{"formula": "Mg4NiPtS8", "sg": "C2/m, #12", "xc": "DFT (LDA)", "remark": "doubtful: the average over energy may be far from the value at the Fermi level itself, and can even change the other way", "mean density of states in a window of roughly ±0.4 eV centred on E_F [states/eV per atom]": 0.394}
{"formula": "Mg4Sn2STe5", "sg": "P3m1, #156", "xc": "optB88-vdW", "mean density of states in a window of roughly ±0.4 eV centred on E_F [states/eV per atom]": 0.049}
{"formula": "Sr2PdLiAs2", "sg": "Pmma", "xc": "DFT (r2SCAN)", "mean density of states in a window of roughly ±0.4 eV centred on E_F [states/eV per atom]": 0.289}
{"formula": "Pd6Au5Cd", "sg": "P2/m", "xc": "DFT (r2SCAN)", "remark": "doubtful: the average over energy may be far from the value at the Fermi level itself, and can even change the other way", "mean density of states in a window of roughly ±0.4 eV centred on E_F [states/eV per atom]": 0.659}
{"formula": "Zr5BSn3", "sg": "P63/mcm, #193", "case": "+1% uniaxial strain parallel to [1-100]", "xc": "BEEF-vdW", "mean density of states in a window of roughly ±0.4 eV centred on E_F [states/eV per atom]": 0.609}
{"formula": "BaMgZnGa2", "sg": "I-4m2, #119", "xc": "MS-PBEl", "mean density of states in a window of roughly ±0.4 eV centred on E_F [states/eV per atom]": 0.467}
{"formula": "CsAgF3", "sg": "I4/mcm, #140", "xc": "DFT (LDA)", "mean density of states in a window of roughly ±0.4 eV centred on E_F [states/eV per atom]": 0.251}
{"formula": "Ti2CN", "sg": "P3m1, #156", "xc": "TPSS", "mean density of states in a window of roughly ±0.4 eV centred on E_F [states/eV per atom]": 0.356}
{"formula": "HfZr2TiTe8", "sg": "P2/m, #10", "case": "under 8 GPa", "xc": "rVV10", "mean density of states in a window of roughly ±0.4 eV centred on E_F [states/eV per atom]": 0.394}
{"formula": "MnIrPt6", "sg": "I4/mmm, #139", "case": "biaxial ε_∥ = -1.2%, (001) plane", "xc": "DFT (r2SCAN)", "mean density of states in a window of roughly ±0.4 eV centred on E_F [states/eV per atom]": 0.970, "largest local magnetic moment (spin contribution) [μB]": 4.259, "energy relative to the unstrained structure [meV/atom]": 4.829, "average in-plane stress (σ_xx + σ_yy)/2 (tensile > 0) [GPa]": -4.339}
{"formula": "Sc3TiC2", "sg": "P63/mmc, #194", "case": "under 6 GPa", "xc": "DFT-PBEsol", "mean density of states in a window of roughly ±0.4 eV centred on E_F [states/eV per atom]": 1.044, "spin polarisation near the Fermi level [%]": 0.44, "largest local magnetic moment (spin contribution) [μB]": 0.561}
{"formula": "CuV3O8", "sg": "C2/m, #12", "xc": "DFT (LDA)", "mean density of states in a window of roughly ±0.4 eV centred on E_F [states/eV per atom]": 0.569, "largest local magnetic moment (spin contribution) [μB]": 0.000}
{"formula": "PdNi4Cu4In3", "sg": "P3m1, #156", "xc": "DFT (r2SCAN)", "mean density of states in a window of roughly ±0.4 eV centred on E_F [states/eV per atom]": 0.513}
{"formula": "La2IrO5", "sg": "I4/m", "case": "-0.8% biaxial strain in the (100) plane", "xc": "DFT-PBEsol", "mean density of states in a window of roughly ±0.4 eV centred on E_F [states/eV per atom]": 0.563, "energy relative to the unstrained structure [meV/atom]": 1.476, "average in-plane stress (σ_xx + σ_yy)/2 (tensile > 0) [GPa]": -1.998}
{"formula": "Fe13Ge3", "sg": "Pm-3m, #221", "case": "uniaxial strain ∥ [110]: +1.5%, transverse dimensions constant", "xc": "DFT-PBEsol", "mean density of states in a window of roughly ±0.4 eV centred on E_F [states/eV per atom]": 0.959, "spin polarisation near the Fermi level [%]": -6.50, "largest local magnetic moment (spin contribution) [μB]": 2.497, "energy relative to the unstrained structure [meV/atom]": 2.536, "uniaxial stress (tension positive) [GPa]": 4.878}
{"formula": "CrPt12Zn3", "sg": "P4/mmm", "xc": "DFT-PBEsol", "mean density of states in a window of roughly ±0.4 eV centred on E_F [states/eV per atom]": 0.812, "spin polarisation near the Fermi level [%]": 16.38, "G_H [GPa]": 94.69, "Young's modulus (Voigt–Reuss–Hill average) [GPa]": 252.3, "elastic stiffness constant C11 [GPa]": 340.8, "elastic stiffness constant C12 [GPa]": 205.3}
{"formula": "LaPdPtGe2", "sg": "F222, #22", "case": "F222 ordered phase", "xc": "DFT (r2SCAN)", "mean density of states in a window of roughly ±0.4 eV centred on E_F [states/eV per atom]": 0.573}
{"formula": "Fe7Ir3PdNi3", "sg": "P4mm, #99", "xc": "HISS", "mean density of states in a window of roughly ±0.4 eV centred on E_F [states/eV per atom]": 0.358, "spin polarisation near the Fermi level [%]": -25.10}
{"formula": "Cu8InSn2", "sg": "C2/m, #12", "xc": "HSE03", "mean density of states in a window of roughly ±0.4 eV centred on E_F [states/eV per atom]": 0.232}
{"formula": "NiAg", "sg": "Pmma, #51", "case": "non-spin-polarized", "xc": "PBEsol+SOC", "mean density of states in a window of roughly ±0.4 eV centred on E_F [states/eV per atom]": 1.686, "ΔE relative to the ferromagnetic (FM) start [meV per Ni atom]": 1.99}
{"formula": "Ti6C3N2", "sg": "C2/m, #12", "case": "biaxially strained by -3% in the (010) plane, cell otherwise fixed", "xc": "optPBE-vdW", "mean density of states in a window of roughly ±0.4 eV centred on E_F [states/eV per atom]": 0.353, "energy relative to the unstrained structure [meV/atom]": 35.23, "average in-plane stress (σ_xx + σ_yy)/2 (tensile > 0) [GPa]": -18.20}
{"formula": "TaVIr2", "sg": "I4/mmm, #139", "xc": "DFT (r2SCAN)", "mean density of states in a window of roughly ±0.4 eV centred on E_F [states/eV per atom]": 0.925}
{"formula": "CrAg3", "sg": "I4/mmm", "xc": "mBEEF", "mean density of states in a window of roughly ±0.4 eV centred on E_F [states/eV per atom]": 0.281, "largest local magnetic moment (spin contribution) [μB]": 4.064}
{"formula": "Nb3TiSi2Sn2", "sg": "P-3m1, #164", "case": "P-3m1 ordered phase, 5% dissimilar pairs", "xc": "SCAN", "mean density of states in a window of roughly ±0.4 eV centred on E_F [states/eV per atom]": 0.478}
{"formula": "Ag2PbSSe2", "sg": "Cmc21", "xc": "DFT-PBEsol", "mean density of states in a window of roughly ±0.4 eV centred on E_F [states/eV per atom]": 0.479}
{"formula": "W4Te7S", "sg": "Pm, #6", "case": "biaxial ε_∥ = -1.5%, (001) plane", "xc": "r2SCAN+D3(BJ)", "mean density of states in a window of roughly ±0.4 eV centred on E_F [states/eV per atom]": 0.215, "energy relative to the unstrained structure [meV/atom]": 6.505, "average in-plane stress (σ_xx + σ_yy)/2 (tensile > 0) [GPa]": -2.936}
{"formula": "SrCaCoMoO6", "sg": "P42/m, #84", "xc": "GAM", "mean density of states in a window of roughly ±0.4 eV centred on E_F [states/eV per atom]": 0.314, "spin polarisation near the Fermi level [%]": -99.24, "largest local magnetic moment (spin contribution) [μB]": 2.645}
{"formula": "WMo2TaO8", "sg": "P2/m", "case": "+3.38% shear strain between [100] and [001]", "xc": "hybrid DFT (HSE06)", "mean density of states in a window of roughly ±0.4 eV centred on E_F [states/eV per atom]": 0.250}
{"formula": "MnSnNi6", "sg": "P4/mmm, #123", "xc": "DFT-PBEsol", "mean density of states in a window of roughly ±0.4 eV centred on E_F [states/eV per atom]": 0.988, "spin polarisation near the Fermi level [%]": 8.17, "largest local magnetic moment (spin contribution) [μB]": 3.111}
{"formula": "TiRhPtZn", "sg": "I-4m2, #119", "xc": "HSEsol", "mean density of states in a window of roughly ±0.4 eV centred on E_F [states/eV per atom]": 0.411}
{"formula": "Zn3Cd3Se5Te", "sg": "C2/m, #12", "xc": "DFT (r2SCAN)", "mean density of states in a window of roughly ±0.4 eV centred on E_F [states/eV per atom]": 0.214}
{"formula": "Co2AlSn", "sg": "P4/mmm", "case": "P4/mmm order with 67% unlike pairs", "xc": "DFT (r2SCAN)", "mean density of states in a window of roughly ±0.4 eV centred on E_F [states/eV per atom]": 0.297, "spin polarisation near the Fermi level [%]": 21.68, "largest local magnetic moment (spin contribution) [μB]": 0.820}